Computed values

1. BaSI (Immm, #71): evGW0@PBEsol calculated smallest direct gap 4.269 eV